Q: What does r2SCAN+rVV10 give for GeBrCl (space group P-1, No. 2)?
A: The effective mass of electrons at an angle of 17° to [1−10] is 0.37 m_e, the effective mass of electrons at an angle of 13° to [110] is 2.0 m_e and the effective mass mn* for electrons 11° away from the c axis is 3.9 m_e.

Task: estimate the r2SCAN meta-GGA result for Ti₈NiSn₂ (space group Cm, No. 8).
Answer: N_3d(EF) of Ti in states/(eV·Ti atom) 0.54, N_3d(EF) of Ni in states/(eV·Ni atom) 0.28, N_5s(EF) of Sn in states/(eV·Sn atom) 0.011 and N_5p(EF) of Sn in states/(eV·Sn atom) 0.090

Task: estimate the r2SCAN+rVV10 result for Sn₄SbTe₂Se (space group P2/m, No. 10).
Answer: width of the hyperbolic frequency range 0.00 eV and mean imaginary part of the interband dielectric function from 800 to 2500 nm 35

Task: estimate the r2SCAN meta-GGA result for Pt₃AuSn₆ (space group R-3m, No. 166).
Answer: resistivity–mean free path product along the worst axis 35.7 ×10⁻¹⁶ Ω m²

Q: What does r2SCAN+rVV10 give for Rb₂LiUSe₄ (space group P2/m, No. 10)?
A: The energy above the convex hull is 44 meV atom⁻¹, the E_coh is 3.94 eV/atom, the D_calc is 5.20 g/cm3 and the formation energy per atom including spin-orbit coupling is -1.443 eV/atom.

Task: estimate the r2SCAN meta-GGA result for MgAg₂Ga (space group P6₃/mmc, No. 194).
Answer: average Bader charge of Mg 1.58 e, average Bader charge of Ag -0.84 e and average Bader charge of Ga 0.09 e

Q: What does r2SCAN meta-GGA give for Sc5Re2C7 (space group Cmmm) (remark: metallic, and in good metals electrons carry most of the heat)?
A: The bulk-to-shear modulus ratio is 1.62, the speed of sound (longitudinal) is 7.23 km/s, the transverse sound velocity is 4.21 km/s, the mean sound velocity vm is 4.67 km/s, the Debye characteristic temperature is 604 K and the κph,min is 1.6 W/(m·K).

Q: What does r2SCAN meta-GGA give for Ni₆AuZn₅ (space group P2/m, No. 10)?
A: The DOS(EF) (with SOC) is 0.34 per eV per atom.

Task: estimate the r2SCAN+rVV10 shifted to the HSE06 gap result for Na₂Y₃AgSe₆ (space group C2/m, No. 12).
Answer: index of refraction at 589 nm for light polarized perpendicular to the ab-plane 2.54, n (E ∥ b, λ = 589 nm) 2.67 and na(589 nm) 2.67

Task: estimate the HSE06 hybrid DFT result for TiVO₄ (space group Pmn2₁, No. 31).
Answer: calculated minimum direct band gap 2.82 eV

Q: What does r2SCAN meta-GGA give for CaHfRu₆B₄ (space group Pmmm, No. 47)?
A: The wavelength at the reflectance minimum is 510 nm and the reflectivity at the dip wavelength is 41 %.

Q: What does r2SCAN+rVV10 give for C₆H₁₆N₂O₁₀Te₂V₂ (space group P-1, No. 2)?
A: The stiffness matrix element C44 is 12.5 GPa, the stiffness matrix element C55 is 15.2 GPa, the stiffness matrix element C66 is 14.8 GPa, the stiffness matrix element C14 is -5.5 GPa, the stiffness matrix element C15 is -13.3 GPa and the stiffness matrix element C16 is 5.6 GPa.

Q: What does r2SCAN meta-GGA give for Li4Cu2GaGe (space group P-4m2)?
A: The Cu–Ge nearest-neighbor distance is 2.55 angstrom, the Li–Cu nearest-neighbor distance is 2.55 angstrom, the shortest Li–Li distance is 2.56 angstrom and the Li–Ga nearest-neighbor distance is 2.58 angstrom.

Q: What does r2SCAN meta-GGA give for Cr₃Ir₇ (space group C2/m, No. 12)?
A: The Cr–Ir nearest-neighbor distance is 2.64 angstrom and the shortest Ir–Ir distance is 2.68 angstrom.

Q: What does r2SCAN meta-GGA give for La3PdAu2 (space group Cmmm)?
A: The bare plasma frequency ωpl is 4.25 eV, the √⟨v_F²⟩ is 4.71 ×10⁵ m/s, the resistivity–mean free path product (ρλ) is 14.1 ×10⁻¹⁶ Ω m², the minimum unscreened plasma frequency is 3.93 eV, the largest principal plasma frequency is 4.52 eV and the ρ0λ along the best axis is 12.3 ×10⁻¹⁶ Ω m².

Q: What does r2SCAN shifted to the HSE06 gap give for sodium hydride (space group Pm-3m, No. 221)?
A: The zero-frequency electronic refractive index is 1.71, the high-frequency dielectric constant is 2.91, the index of refraction at 589 nm is 1.75, the direct absorption onset at α = 1 μm⁻¹ is 5.72 eV, the calculated onset energy in excess of the band gap Eg is 3.84 eV and the direct absorption onset at α = 10 μm⁻¹ is 5.73 eV.
Experiment gives NaH (Fm-3m) a refractive index of 1.47 (at 589 nm, 298 K).